First-principles data

compound & symmetry & case & functional & remark & result \\
\hline
4H-carborundum & - & Sb$_{C}$, polytype 4H, site C_h, q = +1, N$_{def}$ = 1E20 cm^-3, carrier scattering excluded & PBEsol (partly with r2SCAN force constants) + T-matrix and Boltzmann transport & the same calculation in r2SCAN missed its lab check on dopants that give free carriers; the defect's scattering is probably a little low; from a small supercell, whose images affect the defect strongly & mean inverse phonon lifetime at 2 THz from defect-induced force-constant changes alone 0.12 ns⁻¹; mean inverse phonon lifetime at 3 THz from defect-induced force-constant changes alone 0.63 ns⁻¹; mean inverse phonon lifetime at 4 THz from defect-induced force-constant changes alone 2.2 ns⁻¹; mean inverse phonon lifetime at 6 THz from defect-induced force-constant changes alone 26 ns⁻¹; mean inverse phonon lifetime at 8 THz from defect-induced force-constant changes alone 170 ns⁻¹; mean inverse phonon lifetime at 12 THz from defect-induced force-constant changes alone 82 ns⁻¹ \\
C & Fd-3m & Pd on C's site, charge +1, 1 unpaired electron & HSE & rough, as its spin state depends on the k-points & shortest Pd–C distance around Pd (×4) 1.84 Å; force constant k of the Pd–C stretch (4 nearest C atoms) 27.3 eV/Å² \\
the aqueous cleavage of the Si-N bond of Si(NHSiH3)2F-NHSiH3 (a cluster model of silicon nitride) by HF with HCl & - & 3 further explicit waters, etchant at 1 mol/L, its parts already together, an alternative to the lowest path found, associative path & PBE0-D3(BJ)/SMD//B3LYP-D4 & this method missed its lab check; ωB97M-V's Si-N barriers are far below those from measured etch rates & Gibbs free energy barrier at 25 °C (largest rise from the reactants or any preceding minimum) 42.6 kJ/mol \\
gaseous Ir(C2H4) & - & name: (ethylene)iridium & ωB97M-V//ωB97X-D3(BJ) & a ground state's spin is unsure; spin-contaminated & anion energy change on optimisation from the neutral molecule's geometry -0.03 eV \\
the aqueous cleavage of the Al-N bond of Al(OH)2(H2O)-NHAl(OH)2(H2O) (a cluster model of AlN) by NH3 & - & 3 further explicit waters, etchant at 1 mol/L, a path on which the metal first binds the new group & r2SCAN-D4/SMD//B3LYP-D4 & this method missed its lab check; the metal has fewer neighbors than in many solids, so may react far more easily than its film; the metal may hold too few waters; ωB97M-V's barriers on metals are below measured ones; forms with a further bridge, which can be much lower, were left out & Gibbs free energy barrier at 25 °C (largest rise from the reactants or any preceding minimum) 63.5 kJ/mol; log10 k (Eyring, per bond, k in s⁻¹, 25 °C, 1 M etchant) 1.7 \\
gas-phase dissociative ionization e⁻ + SiMe3(SH) → SiMe2(SH)⁺ + CH3 + 2 e⁻ & - & - & ωB97M-V//ωB97X-D3(BJ) & not checked against measurements & 0 K thermochemical threshold energy 10.10 eV \\
amorphous In-Ga-O with In:Ga = 1:1 & - & Ga atom (bonded to 4 O at 1.82 to 1.90 Å) (the lower in coupling of 2 such), non-defective cell, melt-quench realization 4 & r2SCAN with semicore states & such values missed their lab check; a learned potential made the glass & gallium-71 quadrupolar coupling C_Q -19.1 MHz \\
adsorbed layer of Ti atoms on Si/Ti-terminated Ti$_5$Si$_3$(0001) & - & simulation cell of 1.44 nm² in the surface plane & optB88-vdW//rev-vdW-DF2 & not checked against measurements; lies above a mixture of thinner and denser layers in rev-vdW-DF2; its magnetic state may differ from rev-vdW-DF2's & ΔE$_f$ per adsorbate at 6.9 nm^-2 vs. Ti(s), mean 0.07 eV; ΔE$_f$ per adsorbate at 8.3 nm^-2 vs. Ti(s), mean 0.10 eV; ΔE$_f$ per adsorbate at 9.7 nm^-2 vs. Ti(s), mean 0.11 eV; ΔE$_f$ per adsorbate at 11.1 nm^-2 vs. Ti(s), mean 0.11 eV \\
wurtzite GaN alloyed with Mg and Ge at 4.17% and 4.17% of the cation sites, respectively & - & σ = 0, monodomain, single SQS configuration, Ga$_{44}$Mg$_2$Ge$_2$N$_{48}$ & HSE & not checked against measurements & piezoelectric coefficient e$_{33}$ 0.79 C m⁻²; piezoelectric coefficient e$_{31}$ -0.42 C m⁻²; piezoelectric coefficient e$_{15}$ -0.30 C m⁻²; effective thin-film piezoelectric coefficient e$_{31}$,f -0.62 C m⁻² \\
S at the asymmetric 60° grain boundary (-9 3 4)/(-5 -1 20) in C11b MoSi2 & - & lowest-lying configuration found, 3.32 solute atoms nm⁻² & RPBE & not checked against measurements; the solute changed the boundary's structure; a lower structure may exist & mean segregation energy E$_{seg}$ per solute atom referenced to the lowest-energy site in bulk MoSi$_2$ (negative = favorable) -6.30 eV \\
alpha-germanium(II) telluride & #160 & Al$_{Ge}$ & DD-RSH-CAM & - & r$_{min}$(Al–Te), charge state q = +1 2.77 Å; off-center displacement of Al (charge state +1) 0.15 Å \\
amorphous Al2O3 with 7.2 OH per nm² & - & reaction O-[C4H12NSi]* + HfCl4 → O-HfCl3* + [C4H12NSi]Cl at a full inhibitor layer of bis(dimethylamino)dimethylsilane (bound by SiMe2(NMe2)2 + H* → SiC4H12N* + C2H7N; 1.8 per nm²), less one molecule per cell,, 1.11 nm² cell, gas at 10 Pa & transition-state theory on HSE06-D3(BJ)//r2SCAN+rVV10 & not checked against measurements; an unconfirmed saddle; one patch of a glass that a learned potential made; the slab has a lower form; with estimated vibrations & common logarithm of the forward reaction rate coefficient (per second, from the adsorbed state) at 250 °C -13.8 \\
YAgSi (yttrium silver silicide) & #189 & after r2SCAN structural relaxation & LAK & - & specific Sharvin conductance, (0001) plane 0.0985 ×10¹⁵ S/m²; specific Sharvin conductance, (10-10) plane 0.0512 ×10¹⁵ S/m²; specific Sharvin conductance, (11-20) plane 0.0504 ×10¹⁵ S/m²; specific Sharvin conductance, (10-11) plane 0.0883 ×10¹⁵ S/m² \\
TiSi$_2$ (titanium disilicide) & #70 & (111) slab, outer planes as cut: Ti/Si/Si/Si at depths of 0.0/0.3/1.3/1.5 Å, axes: 4.8 × 8.3 × 8.5 Å & r2SCAN+rVV10//rev-vdW-DF2 & not checked against measurements & specific surface energy 2.50 J/m2 \\
adsorbate-free Mo (110) facet & - & surface Mo atom (bonded to 10 Mo, and to O and Si of the adsorbate; 0.1 Å above the adsorbate-free surface's top heavy atom) beside intact adsorbed Si(OEt)4, adsorbed at an areal density of 0.89/nm² & r2SCAN on r2SCAN+rVV10 geometries & partly dissociated, with a bond stretched by over 18% & ground-state partial charge on Mo from Bader analysis 0.13 e; net Bader charge of the core-ionized molybdenum atom, core-hole charge included -0.32 e \\
dissociation of C$_2$H$_5$* into CH$_3$* and CH$_2$* on Mo/N-terminated β-Mo$_2$N(001) & - & - & optB88-vdW//rev-vdW-DF2 & not checked against measurements & ΔE$_{rxn}$ (species adsorbed separately) -0.02 eV \\
a 4-layer stack of InSe in AbbA BaaB AbbA BaaB stacking & - & sites lettered from the bottom, anions in capitals & r2SCAN+rVV10 & not checked against measurements & site-averaged electrostatic potential difference φ_2 − φ_1 (layers indexed bottom to top) 13.2 mV; areal density of electrons transferred upward from layer 1 to layer 2 -0.11 ×10¹² cm⁻²; site-averaged electrostatic potential difference φ_3 − φ_2 (layers indexed bottom to top) 0.0 mV; areal density of electrons transferred upward from layer 2 to layer 3 0.00 ×10¹² cm⁻²; site-averaged electrostatic potential difference φ_4 − φ_3 (layers indexed bottom to top) -13.3 mV; areal density of electrons transferred upward from layer 3 to layer 4 0.11 ×10¹² cm⁻² \\
wurtzite-structure GaN with 16.7% of its cation sites occupied by Gd & - & no applied stress, one quasirandom Ga$_{40}$Gd$_8$N$_{48}$ supercell, single-domain homogeneous reversal by way of the h-BN-type structure & r2SCAN+rVV10 & - & c-axis spontaneous polarization, half the polarization change on switching 120.7 μC/cm²; mean anion displacement between the two polarization states, relative to the cations 1.246 Å; effective anion charge averaged over the switching path -2.99 e \\
adsorbate-free Ru (0001) facet & - & C atom (in CH3; bonded to 3 H, and to 3 Ru of the surface) of the adsorbed product of the step GaMe3 → GaMe2* + Me*, adsorbed at an areal density of 0.99/nm² & PBEsol ΔSCF on r2SCAN+rVV10 geometries & its lab check passed, but had no case like this; the product may have lower forms & binding energy of the C 1s photoemission line (zero at the Fermi level, calibrated using one measured line) 284.25 eV \\
amorphous In-Ga-Zn oxide (In:Ga:Zn = 3:1:2) & - & O atom (bonded to 2 In and 1 Ga at 1.87 to 2.23 Å), defect-free, quenched sample 3 & r2SCAN with semicore states & such values missed their lab check; a learned potential made the glass & electric quadrupole coupling constant C_Q of the O-17 nucleus 5.13 MHz \\
Pd/Pd(100), single adatom & - & - & RPBE & the same calculation in r2SCAN+rVV10 missed its lab check on metal adatoms; the slab's magnetism may be an artefact & E$_{ad}$, free-atom reference (negative for exothermic adsorption) -2.627 eV \\
clean β-Ga$_2$O$_3$(010) surface & - & C atom (in C5HF6O2; bonded to H and 2 C, and to Ga of the surface) of reacted hexafluoroacetylacetone (enol) (split into C5HF6O2 (on Ga and O) and H (on O)), adsorbed at an areal density of 0.73/nm² & r2SCAN ΔSCF on r2SCAN+rVV10 geometries & not checked against measurements; the surface is metastable, as it has a lower form; other products may be lower & C 1s BE shift from C bonded to H and 2 C in Hhfac vapor -1.35 eV; initial-state part of the C 1s shift (relative to C bonded to H and 2 C in gaseous Hhfac) 0.12 eV; final-state (screening) part of the C 1s shift (relative to C bonded to H and 2 C in gaseous Hhfac) -1.47 eV \\
clean β-Si$_3$N$_4$(0001) surface & - & N atom (in C9H24HfN3; bonded to 2 C and Hf) of the adsorbed product of the step Hf(NEtMe)4 → Hf(NEtMe)3* + NEtMe*, adsorbed at an areal density of 0.67/nm² & PBEsol ΔSCF on r2SCAN+rVV10 geometries & its lab check passed, but had no case like this; the surface is metastable, as it has a lower form; the product may have lower forms & N 1s binding energy (referenced to the vacuum level of the adsorbate-free surface, calibrated to one measured line) 404.66 eV; ΔE$_B$(N 1s) relative to the substrate line 1.84 eV \\
gas-phase dissociative electron attachment e⁻ + RuCp(CO)2 → RuCp(CO)⁻ + CO & - & - & r2SCAN-D4//ωB97X-D3(BJ) & not checked against measurements & 0 K thermochemical threshold energy 1.27 eV \\